DFT results

Ba4SrH4(CN2)3 in C2/m, #12 / HSE06 / calculated Eg^dir: 4.26 eV / calculated SOC-corrected band gap: 3.96 eV
CaMgSnS4 in Pnma, #62 / r2SCAN+rVV10 / mass density: 3.07 g/cm^3 / energy above the convex hull of competing phases: 17 meV atom⁻¹ / cohesive energy (E_coh): 4.22 eV atom⁻¹